orthorhombic HfV2Ag2 in #63 by MACE-MPA-0 (machine-learned potential) → Debye temperature ΘD from the average sound velocity 216.9 K
monoclinic TaNb10 in #12 by PBEsol → Debye temperature ΘD from the average sound velocity 236.3 K
Sn2AsTe in R-3m by PBEsol → Debye temperature ΘD from the average sound velocity 162.9 K
Zr3Ni4Ge2Si2 in Immm by PBEsol → Debye temperature ΘD from the average sound velocity 520.2 K
monoclinic Ru3Co5Ni2 in #8 by MACE-MPA-0 (machine-learned potential) → Debye temperature ΘD from the average sound velocity 484.5 K
orthorhombic Sr2Si2S3O3 in #69 by SevenNet-l3i5 (machine-learned potential) → Debye temperature ΘD from the average sound velocity 516.5 K
orthorhombic MgZnGa2Al2O8 in #44 by SevenNet-0 (machine-learned potential) → Debye temperature ΘD from the average sound velocity 614.0 K
orthorhombic InAlBP3 in #44 by SevenNet-l3i5+D3(BJ) (machine-learned potential) (remark: doubtful: it relaxed to a cell whose proportions differ from the given one's by over 8%) → Debye temperature ΘD from the average sound velocity 356.2 K